H3PO4 + Cd(OH)(SH)(H2O)2 → P(O)(OH)2(OCd(OH)(H2O)2) + H2S in water, non-ionized species at 1 mol·L⁻¹ in pure water, solvent not modeled explicitly
functional: DLPNO-CCSD(T)/CBS//B3LYP-D4 plus ωB97M-V/SMD solvation
remark: checked against only a few measurements
change in Gibbs energy on reaction at 25 °C: -6.9 kJ mol⁻¹

H3PO4 + AlCl2(SbH2)(H2O) → P(O)(OH)2(OAlCl2(H2O)) + SbH3 in water, non-ionized species at 1 mol·L⁻¹ in pure water, solvent not modeled explicitly
functional: ωB97M-V/SMD//B3LYP-D4
remark: checked against only a few measurements
change in Gibbs energy on reaction at 25 °C: -114.0 kJ mol⁻¹
reaction energy (electronic, no ZPE or thermal corrections): -116.3 kJ mol⁻¹